We ran r2SCAN+rVV10 on Fm-3m NaF(100) on P4mm BaTiO3(100) and found that its work of interfacial separation is 0.697 J m-2, its shortest distance across the interface is 2.10 angstrom and its interface dipole barrier is -1.44 eV.

We ran r2SCAN+rVV10 on cubic Pt(110)/cubic Pr₂O₃(110) (remark: this method failed a lab check: work of separation) and found that its work of interfacial separation is 2.14 J m-2.

When P63/mmc NbSe2(0001) on P-6m2 ZrTe(10-10) is calculated with r2SCAN+rVV10, the work of interfacial separation is 0.348 J m-2, the shortest distance across the interface is 3.55 angstrom and the contact potential across the interface is 1.15 eV.

We ran r2SCAN+rVV10 on cubic BaZrO₃(100)/hexagonal InGaO₃(112̄0) and found that its work of interfacial separation is 1.90 J m-2, its shortest distance across the interface is 2.08 angstrom and its interface dipole barrier is -2.97 eV.

When Fm-3m CdO(100) on P2/c ScNbO4(11-1) is calculated with r2SCAN+rVV10, the work of interfacial separation is 1.33 J m-2, the shortest distance across the interface is 2.10 angstrom and the interface dipole barrier is -2.14 eV.

We ran r2SCAN+rVV10 on Fm-3m Pb(111) on Fm-3m SrS(100) (remark: this method failed a lab check: work of separation) and found that its work of interfacial separation is 0.487 J m-2.

We ran r2SCAN+rVV10 on cubic ZnS(110)/trigonal Ge₂Sb₂Te₅(0001) and found that its work of interfacial separation is 0.268 J m-2, its shortest distance across the interface is 3.43 angstrom and its interface dipole barrier is 0.269 eV.

We ran r2SCAN+rVV10 on cubic BaF₂(110)/orthorhombic Si₂CN₄(100) and found that its work of interfacial separation is 0.912 J m-2, its shortest distance across the interface is 1.64 angstrom and its interface dipole barrier is -1.84 eV.

We ran r2SCAN+rVV10 on Pm-3m BaMoO3(110) on Pnma IrSi(010) and found that its work of interfacial separation is 1.83 J m-2, its shortest distance across the interface is 1.67 angstrom and its contact potential across the interface is -1.49 eV.

When tetragonal Si₃Ge(112) [diamond structure (110)]/orthorhombic MgSiN₂(010) is calculated with r2SCAN+rVV10, the work of interfacial separation is 2.19 J m-2, the shortest distance across the interface is 1.76 angstrom and the interface dipole barrier is 1.47 eV.

We ran r2SCAN+rVV10 on orthorhombic Ag₂O₃(010)/tetragonal In₂S₃(001) and found that its work of interfacial separation is 1.50 J m-2, its shortest distance across the interface is 1.60 angstrom and its interface dipole barrier is 0.457 eV.

We ran r2SCAN+rVV10 on cubic MgO(100)/orthorhombic Zn₂SnO₄(001) [spinel (100)], coincidence cell 2 and found that its work of interfacial separation is 1.03 J m-2, its shortest distance across the interface is 2.00 angstrom and its interface dipole barrier is -0.515 eV.

We ran r2SCAN+rVV10 on cubic NaCl(100)/cubic CuBr(100) and found that its work of interfacial separation is 0.348 J m-2, its shortest distance across the interface is 2.40 angstrom and its interface dipole barrier is -1.27 eV.

When Os(0001) on TiN(110) (rock salt structure) is calculated with r2SCAN+rVV10, the work of separation (WoS) is 4.16 J m-2, the effective work of adhesion min(W_sep, 2γ_metal) is 4.16 J m-2, the contact angle (CA) is 81.8 deg and the interlayer distance at the interface is 2.11 angstrom.

We ran r2SCAN+rVV10 on hexagonal WN(101̄2)/cubic BeTe(100) (remark: this method failed a lab check: work of separation) and found that its work of interfacial separation is 2.16 J m-2.

When cubic MgO(100)/rhombohedral CuAlO₂(011̄2) is calculated with r2SCAN+rVV10, the work of interfacial separation is 1.57 J m-2, the shortest distance across the interface is 1.97 angstrom and the interface dipole barrier is -1.92 eV.

When hexagonal GaN(101̄0)/monoclinic InTaO₄(010) is calculated with r2SCAN+rVV10, the work of interfacial separation is 2.13 J m-2, the shortest distance across the interface is 1.95 angstrom and the interface dipole barrier is 0.545 eV.

When cubic Co(111)/hexagonal GaN(0001)A is calculated with r2SCAN+rVV10 (remark: this method failed a lab check: work of separation), the work of interfacial separation is 3.28 J m-2.

We ran r2SCAN+rVV10 on tetragonal MgF₂(110)/cubic CdF₂(110) and found that its work of interfacial separation is 0.876 J m-2, its shortest distance across the interface is 1.98 angstrom and its interface dipole barrier is 1.54 eV.

When cubic Al(100)/cubic NiO(100) is calculated with r2SCAN+rVV10 (remark: this method failed a lab check: work of separation), the work of interfacial separation is 2.40 J m-2.

We ran r2SCAN+rVV10 on rhombohedral CaCO₃(101̄4)/orthorhombic FeSi₂(010) and found that its work of interfacial separation is 0.572 J m-2, its shortest distance across the interface is 2.09 angstrom and its interface dipole barrier is -0.756 eV.

When tetragonal CuGaSe₂(110)/cubic GaAs(110) is calculated with r2SCAN+rVV10, the work of interfacial separation is 1.36 J m-2, the shortest distance across the interface is 2.34 angstrom and the interface dipole barrier is 0.119 eV.

When orthorhombic CaSnO₃(001)/orthorhombic Bi₂Al₄O₉(010) is calculated with r2SCAN+rVV10, the work of interfacial separation is 0.482 J m-2, the shortest distance across the interface is 2.40 angstrom and the interface dipole barrier is 0.319 eV.

When cubic YNiSb(110)/cubic YPtSb(110) is calculated with r2SCAN+rVV10, the work of interfacial separation is 2.95 J m-2, the shortest distance across the interface is 2.70 angstrom and the interface dipole barrier is -0.281 eV.

We ran r2SCAN+rVV10 on cubic NaF(100)/tetragonal MgGeP₂(110) and found that its work of interfacial separation is 0.409 J m-2, its shortest distance across the interface is 1.94 angstrom and its interface dipole barrier is -1.66 eV.

When cubic TbAs(100)/cubic ZnS(110) is calculated with r2SCAN+rVV10 (remark: this method failed a lab check: work of separation), the work of interfacial separation is 0.537 J m-2.

When Fm-3m InTe(111) on Fd-3m MgAl2O4(111) is calculated with r2SCAN+rVV10 (remark: this method failed a lab check: work of separation), the work of interfacial separation is 1.71 J m-2.

When cubic Al(110)/monoclinic AlGa₃N₄(010) [wurtzite (11-20)] is calculated with r2SCAN+rVV10 (remark: this method failed a lab check: work of separation), the work of interfacial separation is 1.90 J m-2.

When cubic LaPt₂(100)/cubic NaCl(100) is calculated with r2SCAN+rVV10 (remark: this method failed a lab check: work of separation), the work of interfacial separation is 0.632 J m-2.

When orthorhombic Pd₃Te₂(010)/cubic ZnS(100), coincidence cell 2 is calculated with r2SCAN+rVV10 (remark: this method failed a lab check: work of separation), the work of interfacial separation is 1.12 J m-2.

We ran r2SCAN+rVV10 on cubic InSb(110)/tetragonal HgCdTe₂(100) [zincblende (110)], coincidence cell 2 and found that its work of interfacial separation is 0.892 J m-2, its shortest distance across the interface is 2.78 angstrom and its interface dipole barrier is -0.0553 eV.

When P21/c Pd7Se2(001) on P63/mmc Be(0001) is calculated with r2SCAN+rVV10, the work of interfacial separation is 3.06 J m-2, the shortest distance across the interface is 2.09 angstrom and the contact potential across the interface is -0.443 eV.